AlZnZr$_2$, (010) surface slab, roughly 8 angstroms thick, using the ordered phase's crystallographic axes, outermost aluminum atoms replaced by gallium by DFT (PBEsol) -> electron work function 3.40 eV
RuPtNi2Al2 [P4mm], (110) surface, 7.9 Å film by DFT (r2SCAN) -> mean nearest-neighbour distance 2.441 Å, distance between the top and bottom atomic planes of the slab 6.352 Å, minimum nearest-neighbour distance 2.308 Å
orthorhombic NiScSi [Imma] by DFT (r2SCAN) -> near-Fermi-level density of states (DOS, window half-width ≈ 0.4 eV) 0.616 states/eV per atom
CGaGeV, 2D sheet by DFT (r2SCAN) -> near-Fermi-level density of states (DOS, window half-width ≈ 0.4 eV) 0.535 states/eV per atom
Pd2Pt6In [Imm2] by DFT (PBEsol) -> aggregate compressional wave velocity V$_P$ 4.333 km s⁻¹, isotropic aggregate V$_S$ 2.000 km s⁻¹, Debye temperature from elastic constants 270.3 K
tetragonal IrPt [P4/nmm], (100) face, film thickness 6.8 Å by DFT (PBEsol) -> surface energy σ 2.79 J/m²
NbTi2SnS8 [C2] by r2SCAN+D3(BJ) -> cell volume per atom 20.5 Å³/atom
La2Rh4NiAs3 [C222], Pb substituting for As (4-fold site), 1 in 9 by rVV10 (remark: doubtful: it includes the strain energy of another functional's geometry) -> ΔE$_{sub}$ 1.70 eV
modified spinel Mg$_2$O$_4$Si, Cd$_\text{Si}$ center, site fraction 1/8 by HISS (remark: doubtful: the cell isn't fully relaxed) -> computed largest spacing between adjacent energy levels near the Fermi level 3.768 eV, computed E$_{LUMO}$ − E$_{HOMO}$ 2.857 eV, total spin magnetic moment of the cell 2 μB, largest on-site spin moment 0.564 μB [measured: undoped Mg2O4Si (forsterite, Pnma): optical gap = 7.5 eV (single crystal, onset of absorption, possibly excitonic, band gap may be higher, optical transmission)]
C2RhU2 [#139], Si-for-C substitution, substituted fraction x = 1/10 by BEEF-vdW (remark: doubtful: it includes the strain energy of another functional's geometry) -> ΔE$_{sub}$ 1.99 eV
MgHfZrZn [P4mm], (110) surface, 4.4 Å film by hybrid DFT (HSE06) (remark: doubtful: it includes the strain energy of another functional's geometry) -> surface energy σ 1.43 J/m²
cubic BiIrTh [F-43m], (110) face, film thickness 9.6 Å by PET-MAD-S 1.6+D3(BJ) (machine-learned potential) -> surface energy σ 1.32 J/m²
trigonal CoRu$_2$ [P-3m1], (0001) face, film thickness 6.3 Å by PBEsol+SOC -> near-Fermi-level density of states (DOS, window half-width ≈ 0.2 eV) 1.224 states/eV per atom, largest on-site spin moment 0.780 μB, highest atom-resolved orbital moment m$_L$ in absolute value 0.042 μB
trigonal Pt$_4$S$_4$Se$_3$Te [P3m1], neutral V$_\text{S}$ center (site 4 of 4), supercell of 36 atoms by rVV10 -> near-Fermi-level density of states (DOS, window half-width ≈ 0.4 eV) 0.296 states/eV per atom
cubic Mo [Pm-3n], (001) face, film thickness 8.1 Å by MS0 (remark: doubtful) -> near-Fermi-level density of states (DOS, window half-width ≈ 0.2 eV) 0.854 states/eV per atom
rhombohedral Co$_5$NiRh$_2$ [R3m], (11-20) face, film thickness 6.4 Å by DFT (PBEsol) -> surface energy σ 2.63 J/m²